First-principles data

Q: What does PET-OMat-S (machine-learned potential) give for Ti₂Pd₂SiGe (Pmc2₁) (4 + 4 superlattice)?
A: The GH is 69.84 GPa, the VRH Young's modulus is 182.3 GPa, the ν (Hill average) is 0.305, the polycrystalline longitudinal sound velocity is 5.812 km/s, the polycrystalline shear wave velocity is 3.077 km/s and the θD from elastic constants is 412.0 K.

Task: estimate the vdW-DF-C09 result for Si₂SnGe (P-4m2) (1 + 1 superlattice).
Answer: GH 43.37 GPa, VRH Young's modulus 107.0 GPa, polycrystalline shear wave velocity 3.229 km/s and θD from elastic constants 365.8 K

Q: What does MACE-MPA-0 (machine-learned potential) give for V2CoIrNi2Si6 (Pc) (2 + 2 superlattice)?
A: The GH is 51.10 GPa, the VRH Young's modulus is 137.9 GPa, the ν (Hill average) is 0.349, the polycrystalline longitudinal sound velocity is 5.936 km/s, the polycrystalline shear wave velocity is 2.857 km/s and the θD from elastic constants is 395.6 K.

Task: estimate the PET-OMat-S (machine-learned potential) result for Zr₈Co₂IrPt (P42₁2) (2 + 2 superlattice).
Answer: GH 21.03 GPa, VRH Young's modulus 59.61 GPa, ν (Hill average) 0.418, polycrystalline longitudinal sound velocity 4.120 km/s, polycrystalline shear wave velocity 1.550 km/s and θD from elastic constants 194.4 K

Task: estimate the PET-MAD-S 1.6 (machine-learned potential) result for Nb₅Ag (Cmmm).
Answer: GH 33.56 GPa, VRH Young's modulus 93.28 GPa, maximum phonon frequency at Γ (simulation cell) 212.4 cm⁻¹, ν (Hill average) 0.390, polycrystalline longitudinal sound velocity 4.587 km/s and polycrystalline shear wave velocity 1.948 km/s

Task: estimate the PET-OMat-S (machine-learned potential) result for Nb₂CoIrSi₂ (P-4m2) (2 + 2 superlattice).
Answer: GH 91.42 GPa, VRH Young's modulus 236.0 GPa, ν (Hill average) 0.291, polycrystalline longitudinal sound velocity 6.091 km/s, polycrystalline shear wave velocity 3.308 km/s and θD from elastic constants 433.1 K

Q: What does DFT (PBEsol) give for Cu₃FeSe₂S₂ (P-42m) (2 + 2 superlattice)?
A: The GH is 19.75 GPa, the VRH Young's modulus is 50.67 GPa, the ν (Hill average) is 0.283, the polycrystalline longitudinal sound velocity is 3.575 km/s, the polycrystalline shear wave velocity is 1.966 km/s and the θD from elastic constants is 244.3 K.

Q: What does MACE-MPA-0 (machine-learned potential) give for Mn₂Pd₄SiGe (C2/m) (2 + 2 superlattice)?
A: The GH is 42.73 GPa, the VRH Young's modulus is 115.0 GPa, the ν (Hill average) is 0.346, the polycrystalline longitudinal sound velocity is 4.534 km/s, the polycrystalline shear wave velocity is 2.202 km/s and the θD from elastic constants is 298.8 K.

Q: What does HSE06+D3(BJ) give for NbS₂H (R3m)?
A: The GH is 50.66 GPa, the VRH Young's modulus is 123.6 GPa, the elastic constant C11 is 271.7 GPa, the elastic constant C12 is 79.54 GPa, the elastic constant C13 is 12.36 GPa and the elastic constant C33 is 71.02 GPa.

Task: estimate the MACE-MPA-0 (machine-learned potential) result for Sr₂Ca₂NiCo₃ (Pm) (2 + 2 superlattice).
Answer: GH 20.11 GPa, VRH Young's modulus 50.62 GPa, ν (Hill average) 0.258, polycrystalline longitudinal sound velocity 3.861 km/s, polycrystalline shear wave velocity 2.204 km/s and θD from elastic constants 250.7 K

Q: What does PET-MAD-S 1.6 (machine-learned potential) give for Ba₂Ag₂In (Immm)?
A: The GH is 12.27 GPa, the VRH Young's modulus is 32.48 GPa, the ν (Hill average) is 0.323, the polycrystalline longitudinal sound velocity is 2.718 km/s, the polycrystalline shear wave velocity is 1.389 km/s and the θD from elastic constants is 146.5 K.

Q: What does PET-OMat-S (machine-learned potential) give for Hf2CdC (Cmcm)?
A: The GH is 77.66 GPa, the VRH Young's modulus is 191.4 GPa, the maximum phonon frequency at Γ (simulation cell) is 607.0 cm⁻¹, the ν (Hill average) is 0.232, the polycrystalline longitudinal sound velocity is 4.371 km/s and the polycrystalline shear wave velocity is 2.581 km/s.

Task: estimate the PET-OMat-S (machine-learned potential) result for FeCoRuGe (P3m1) (3 + 3 superlattice).
Answer: GH 71.81 GPa, VRH Young's modulus 191.9 GPa, ν (Hill average) 0.336, polycrystalline longitudinal sound velocity 5.563 km/s, polycrystalline shear wave velocity 2.763 km/s and θD from elastic constants 395.4 K

Q: What does PET-OMat-S (machine-learned potential) give for SrNi₃ (R-3m)?
A: The GH is 35.50 GPa, the VRH Young's modulus is 91.73 GPa, the elastic constant C11 is 188.2 GPa, the elastic constant C12 is 62.72 GPa, the elastic constant C13 is 21.73 GPa and the elastic constant C33 is 109.6 GPa.

Q: What does PET-OMat-S (machine-learned potential) give for W2Rh4CuNi (P4/mmm) (1 + 1 superlattice)?
A: The GH is 114.9 GPa, the VRH Young's modulus is 300.4 GPa, the ν (Hill average) is 0.307, the polycrystalline longitudinal sound velocity is 5.516 km/s, the polycrystalline shear wave velocity is 2.911 km/s and the θD from elastic constants is 404.0 K.

Task: estimate the PET-OMat-S (machine-learned potential) result for Y₆PdPtZn₄ (Pmmm) (1 + 1 superlattice).
Answer: GH 33.28 GPa, VRH Young's modulus 85.95 GPa, ν (Hill average) 0.291, polycrystalline longitudinal sound velocity 4.083 km/s, polycrystalline shear wave velocity 2.215 km/s and θD from elastic constants 261.2 K